Computed values

Task: estimate the PBEsol result for tetragonal P42/nmc ZrO₂ containing 12.5 substitutional Ce atoms per 100 cation sites (dopants successively filling adjacent cation sheets normal to the polar phase's [100] direction) (supercell of Zr₂₈Ce₄O₆₄, σij = 0 for all components) (remark: the same calculation in r2SCAN+rVV10 missed its lab check).
Answer: ⟨ε^S⟩, static relative permittivity 52.3, minimum principal value of the static relative permittivity tensor at fixed strain 21.9, intermediate principal low-frequency dielectric constant at constant strain, ionic plus electronic 66.6 and maximum principal static dielectric constant, strain-clamped 68.4

Q: What does r²SCAN give for an O atom (bonded to 3 In; 2.99 Å from the defect) at an O vacancy holding one H (charge -1; as H on metal; the missing O was bonded to 2 In and 1 Ga; nearest metals In at 1.9 Å, In at 2.0 Å, Ga at 2.8 Å, In at 3.4 Å and In at 3.4 Å) in non-crystalline In-Ga oxide of metal composition In:Ga = 2:1 (remark: such values missed their lab check; a learned potential made the glass; it may ionize in a larger cell; metals trap two of the electrons, and in HSE06 such forms are almost never as stable as charge +1; includes a lasting rearrangement of the glass)?
A: The ¹⁷O NMR quadrupolar coupling parameter C_Q is 2.18 MHz and the EFG asymmetry parameter η is 0.79.

Q: What does RPBE//rev-vdW-DF2 give for atomic Cl on Al–Co-terminated CoAl(110) in the presence of 6.6 adsorbed CH₃ per nm² (slab cell with a surface area of 0.91 nm²) (remark: the same calculation in rev-vdW-DF2 missed its lab check on clean surfaces)?
A: The adsorption energy (negative values indicate binding) is -2.42 eV and the coverage-induced change in adsorption energy from the clean surface (positive if weaker) is 0.82 eV.

Q: What does r2SCAN+rVV10 give for a (100)-oriented anatase TiO₂/GeO₂ superlattice (2:1 cation layers per repeat, no external stress) (remark: not checked against measurements)?
A: The energy relative to 0.667 anatase TiO2 + 0.333 rutile GeO2 is 130.0 meV per formula unit.

Task: estimate the r2SCAN+rVV10 on r2SCAN geometries result for one impact of a neutral 15 eV Ar atom on rearranged form of amorphous Al2O3 with F (incident along the normal, on a line that passes 1.32 Å from F 0.7 Å above the top and 1.45 Å from Al 0.5 Å below the top, slab at 0 K, at the moment of the greatest force on the projectile) (remark: not checked against measurements; one trajectory, not a mean; a learned potential made the glass).
Answer: potential energy relative to the slab at rest and the projectile at infinity 5.27 eV

Task: estimate the LAK on r2SCAN geometries result for an O atom (bonded to 3 In; 2.61 Å from the defect) at an O vacancy with one H 2.5 Å away (charge -1; as H on metal; the missing O was bonded to 4 In; the metals nearest to the vacant site are In at 1.9 Å, In at 2.0 Å, In at 2.0 Å, In at 2.4 Å and In at 3.7 Å) in amorphous In-Ga-Zn-O (In:Ga:Zn = 4:1:1) (remark: such values missed their lab check; a learned potential made the glass; the structure isn't a minimum in HSE06; it may ionize in a larger cell; metals trap two of the electrons, and in HSE06 such forms are almost never as stable as charge +1; includes a lasting rearrangement of the glass; the sign means little, as η is near 1).
Answer: ¹⁷O NMR quadrupolar coupling parameter C_Q 4.12 MHz

Q: What does ωB97X-D3(BJ) give for the initial complex of HfH₃(CH₃O) with BH₃ on the gas-phase ligand-exchange pathway to HfH₄ + BH₂OCH₃ (spin multiplicity 1)?
A: The separation of the boron and oxygen atoms between which the reaction forms a bond is 3.65 Å and the MBO(B–O) for the bond formed during the reaction is 0.00.

Task: estimate the HSE06 result for an O dopant on a P site neighboring an O dopant on a P site in zinc-blende InP (charge +1, spin 1/2, about Cs symmetry, nucleus: P with 4 In at 2.56 to 2.63 Å, 4.46 Å from the atom with the most spin, mean of 2 alike) (remark: this charge is never the stable one; the isotropic part lacks core polarization).
Answer: ³¹P principal hyperfine coupling constant (smallest in magnitude) 30.3 MHz, ³¹P principal hyperfine coupling constant (intermediate in magnitude) 30.5 MHz and ³¹P A-tensor principal component of greatest magnitude 46.3 MHz